Simulation summary

optB86b-vdW predicts that InAl2GaP2Bi2 (space group Amm2, no. 38) has a density of states N(E) averaged over approximately EF ± 0.4 eV of 0.097 states/eV per atom.

PBEsol predicts that Ta3In (space group P4/mmm, no. 123) has a wavenumber of the lowest-lying optical phonon at the Brillouin zone centre (negative if imaginary) of 110.2 cm⁻¹.

optB88-vdW predicts that HfZrB4 (space group Pmmm) (remark: doubtful: it includes the strain energy of another functional's geometry) has a formation energy of -1.02 eV/atom.

r2SCAN gives BaCaS2 (space group R-3m, no. 166) (+1.6% (0001) biaxial strain) a strain energy per atom of 3.862 meV/atom and a mean in-plane stress (negative in compression) of 1.364 GPa.

PBEsol predicts that Ni2Cu3 (space group C2/m, no. 12) has a density of states N(E) averaged over approximately EF ± 0.2 eV of 0.782 states/eV per atom, a G_VRH of 75.65 GPa, a Young's modulus (Voigt–Reuss–Hill average) of 200.9 GPa, a free-carrier plasma energy averaged over all directions of 4.704 eV, a (ρλ)_avg over directions of 9.948 10⁻¹⁶ Ω m² and a ν (Hill average) of 0.328.

PET-OMAD-S (machine-learned potential) predicts that Ba2IrH5 (space group I4mm, no. 107) has a wavenumber of the lowest-lying optical phonon at the Brillouin zone centre (negative if imaginary) of 91.26 cm⁻¹.

PBEsol gives Mo2WAl (space group P4/mmm, no. 123) a density of states N(E) averaged over approximately EF ± 0.2 eV of 0.973 states/eV per atom, an avg. Fermi velocity vF of 3.161 10⁵ m/s, a G_VRH of 82.41 GPa, a Young's modulus (Voigt–Reuss–Hill average) of 221.4 GPa, a single-crystal elastic constant C11 of 312.5 GPa and a single-crystal elastic constant C12 of 186.7 GPa.

HSE06 gives CaIrRuSn2 (space group I-4m2, no. 119) a calculated E_gap of 0.00 eV.